compound, space group, case, theory, remark, result
Nb5WC3, "P3m1, no. 156", -, v2-sregTM, -, mean density of states in a window of roughly ±0.4 eV centred on E_F 0.425 states/eV per atom
BaIr2PdGa4, "R-3m, no. 166", "neutral palladium vacancy defect (Vac_Pd), simulation box of 32 atoms", r2SCAN+SOC, -, mean density of states in a window of roughly ±0.4 eV centred on E_F 0.393 states/eV per atom
Ti4SnC2P(11-20) slab, "P-6m2, no. 187", film 7.9 angstroms in thickness, DFT-PBEsol, -, mean density of states in a window of roughly ±0.2 eV centred on E_F 0.475 states/eV per atom
Ag3VTe4, "P-43m, no. 215", "substitutional cadmium on the silver site (Cd_Ag), 1 of 12 replaced", DFT-r2SCAN, -, lattice constant a 6.442 Å; average distance from the dopant site to its 4 nearest neighbors 2.788 Å; volume change per atom 1.566 %
Sb2Se2Te, "R-3m, no. 166", "substitutional tantalum on the antimony site (Ta_Sb), 1 of 14 replaced", rVV10, doubtful, energy of substitution -0.01 eV
YHf4Ru5, "P4/mmm, no. 123", -, DFT-PBEsol, -, mean atomic volume 17.0 Å3/atom
Hg3Zn5S4Se4, Pm, "neutral Se vacancy (site 2 of 4), 32-atom cell, from the pure elements", SCAN+rVV10, doubtful: it includes the strain energy of another functional's geometry, energy of formation 1.82 eV
PtNi5, P4/mmm, "(101) surface, 12.5 Å film", mBEEF, -, vacuum work function 4.45 eV
PrAlH6, R-3m, "(11-20) surface, 12.6 Å film", DFT-r2SCAN, -, total magnetic moment per atom 0.25 μB/atom
ThSi2-type YSi2, "I41/amd, no. 141", "substitutional cerium on the yttrium site (Ce_Y), 1 of 10 replaced", DFT-HSE06, -, mean density of states in a window of roughly ±0.4 eV centred on E_F 0.389 states/eV per atom
Ti4Ta3NbC8, "P-1, no. 2", "substitutional silicon on the carbon site (Si_C) (site 4 of 4), 1 of 16 replaced", r2SCAN+rVV10, doubtful: it includes the strain energy of another functional's geometry, energy of substitution 3.73 eV
Ga6N5Sb, "Pm, no. 6", "neutral nitrogen vacancy defect (Vac_N) (site 5 of 5), simulation box of 24 atoms", r2SCAN+SOC, -, mean density of states in a window of roughly ±0.4 eV centred on E_F 0.084 states/eV per atom
MnSn2O2Cl2, C2/m, -, DFT (LDA), not the ground state, total magnetic moment per atom 0.71 μB/atom
MgH2OCl2, "Pnma, no. 62", "substitutional selenium on the chlorine site (Se_Cl) (4-fold site), 6.25% Se doping", DFT-r2SCAN, -, total magnetization of the cell 1.002 μ_B; maximum site-projected spin moment 0.523 μ_B
ZrTi3Nb3, -, "(001) film, about 15 Å thick (on the ordered crystal's own axes)", DFT-PBEsol, -, vacuum work function 3.41 eV
Au2SnTiTe4, "Fmm2, no. 42", -, r2SCAN+D3(BJ), -, calculated electronic band gap 0.00 eV
V5Se4, "I4/m, no. 87", -, HSE12s, -, mean density of states in a window of roughly ±0.4 eV centred on E_F 0.415 states/eV per atom
MgCdS2, R3m, "(11-20) surface, 6.1 Å film", r2SCAN+D3(BJ)-ATM, -, specific surface energy 0.69 J m⁻²
Hf6CN5, "P2/m, no. 10", "neutral carbon-on-nitrogen antisite defect (C_N) (site 3 of 3), pure-element reservoirs, 24-atom supercell", OFR2, doubtful: it includes the strain energy of another functional's geometry, energy of formation 1.35 eV
Ti3TaC2, "R-3m, no. 166", "substitutional germanium on the carbon site (Ge_C) (next to 6 Ti), 1 of 8 replaced", SOGGA, doubtful: it includes the strain energy of another functional's geometry, energy of substitution 3.30 eV
Bi4SeS, "P-3m1, no. 164", "substitutional iodine on the selenium site (I_Se), 1 of 6 replaced", DFT-r2SCAN, -, energy of substitution -0.77 eV
YTa7Se4, "Amm2, no. 38", intermediate defect pair, PET-OMAD-S (machine-learned potential), doubtful: it includes the strain energy of another functional's geometry, defect–defect interaction energy (negative if attractive) -0.192 eV
Ba2CdP2(100) slab, "Cmc21, no. 36", film 8.9 angstroms in thickness, vdW-DF-C09, -, E_vac − E_CBM 2.19 eV
Sc4PdNi2Zn(10-10) slab, "R-3m, no. 166", film 3.9 angstroms in thickness, DFT-r2SCAN, -, vacuum work function 2.97 eV